formula & case & method & remark & E_VBM(Γ) − E_vac (top side) [eV] & share of the VBM partial charge density in layer 1 from the bottom [%] & share of the VBM partial charge density in layer 2 from the bottom [%] & conduction-band minimum (CBM) located 0.55 of the way from Γ to K, measured from the upper-surface vacuum level [eV] & contribution of layer 1 from the bottom to the conduction band minimum [%] & contribution of layer 2 from the bottom to the conduction band minimum [%] \\
\hline
MoSe2 (bottom)/MoSSe (top) bilayer with stacking sequence AbA CbC and Se-Mo-S planes in ascending order & stacking written from the bottom layer up, anion sites capitalized, lattice mismatch fully accommodated by strain & rev-vdW-DF2 with spin-orbit coupling & not checked against measurements & -6.077 & 22 & 78 & -4.841 & 67 & 33 \\